DFT results

interstitial Cl in a-InGaZnO4 at a reduced density of 5.24 g/cm³, EF at the CBM, referenced to ½Cl2 by DD-PBE0 (remark: a learned potential made the glass; not checked against measurements) → standard deviation of the site-dependent formation energy for the charge state q = -1 0.28 eV